First-principles data

MnCo2Al3 (110) surface (space group P4/mmm, tetragonal), 4.0 Å thick; HSE06; N(E) within ~0.2 eV of E_F: 0.248 states/eV per atom; DOS spin polarization near E_F: -22.27 %; largest atomic spin magnetic moment: 4.025 μ_B
Mn2Ge (10-10) surface (space group P-62m, hexagonal), 11.1 Å thick; r2SCAN; N(E) within ~0.2 eV of E_F: 0.555 states/eV per atom; DOS spin polarization near E_F: -36.15 %; largest atomic spin magnetic moment: 3.846 μ_B
CuAlSSe (space group Cc); PBEsol; isotropic aggregate V_S: 2.769 km s⁻¹; Θ_D (elastic): 342.7 K
Cs6Ag3AuI2 (space group C2, monoclinic); r2SCAN (remark: doubtful); effective mass of electrons: 0.76 mₑ
ZrTa3Ga2 (space group Fmm2); HSE06 (remark: doubtful: it includes the strain energy of another functional's geometry); E_f: -0.38 eV atom⁻¹
NiWO4 (010) surface (space group P21/c, monoclinic), 9.3 Å thick; PBEsol; surface formation energy: 0.73 J/m²
NbMo (space group Pm-3m), Hf substituting for Nb, 25% Hf; TPSS; N(E) within ~0.4 eV of E_F: 0.995 states/eV per atom
EuHgPb (10-10) surface (space group P63mc, hexagonal), 4.3 Å thick; PET-OMat-S (machine-learned potential); surface formation energy: 0.58 J/m²
Hf5IrNi2 (space group Fmmm, orthorhombic), neutral point defect Ni_Hf (15-fold site), 32-atom host supercell, chemical potentials taken from the elemental phases; r2SCAN+rVV10; E_form: 0.92 eV
Ca2SnO4 (100) surface (space group Pbam, orthorhombic), 14.3 Å thick; MACE-MPA-0 (machine-learned potential); surface formation energy: 1.54 J/m²
MgLa2Pt2Al3 (010) surface (space group Cm, monoclinic), 8.7 Å thick; r2SCAN; calculated band gap: 0.00 eV
Hf4Zr3C2N5 (space group I4mm, tetragonal); SevenNet-0 (machine-learned potential); B_0: 252 GPa